DFT results

compound; space group; theory; remark; SnS2–SnO2 mixing energy (Fd-3m endmembers as reference) [meV atom⁻¹]
orthorhombic SnSO; Imma, #74; DFT (r2SCAN); doubtful: the cell and its end members may not have kept one structure; 22.32